[r2SCAN+rVV10//rev-vdW-DF2] solid C12H26Br2GeN2 (SMILES CC1C(C)[N](C(C)(C)C)[Ge]([Br])([Br])[N]1C(C)(C)C), molecular crystal, P21/c, Z = 4 per primitive cell, hypothetical packing taken from the Si analogue, ordered model of a disordered structure (remark: the same calculation in rev-vdW-DF2 missed its lab check on differences between like compounds): static sublimation energy (no vibrations) = 102.3 kJ/mol, sublimation enthalpy at 298 K (estimated as the static energy minus 2RT) = 97.3 kJ/mol
[RPBE//rev-vdW-DF2] the reaction C2H2* → CHC* + H* on Mo(321) (remark: not checked against measurements): reaction energy (each species adsorbed separately) = -0.19 eV
[r2SCAN ΔSCF on r2SCAN+rVV10 geometries] hydroxylated (0001) surface of α-Al2O3 with a bridging OH density of 15.3 nm⁻², surface O atom (bonded to H and Al, and to Mo of the adsorbate; donating an H bond to O; 0.5 Å above the adsorbate-free surface's top heavy atom) beside intact adsorbed MoF6, surface coverage 0.73 nm⁻² (remark: its lab check passed, but had no case like this; a bond of the surface opens; less sure, as electrons probably drifted into a level that the hole pulls down): core-level O 1s binding energy (from the vacuum level of the adsorbate-free surface, calibrated to one measured line) = 536.35 eV, core-level O 1s binding-energy shift (relative to the substrate's own line) = 2.11 eV, final-state (screening) part of the O 1s shift (relative to the substrate's own line) = -0.38 eV
[RPBE on rev-vdW-DF2 geometries] Mg adatom on a free-standing 1H-TaS2 monolayer with a V_S2 column vacancy (top and bottom S of the same column missing) (remark: the same calculation in r2SCAN+rVV10 missed its lab check): binding energy (at its deepest site, against the free atom, positive if bound) = 2.02 eV, energy relative to the free atom (at the transition state for passing through) = 0.12 eV, energy relative to an adatom on the pristine sheet (at its deepest site) = 0.03 eV, energy relative to an adatom on the pristine sheet (at the transition state for passing through) = 2.17 eV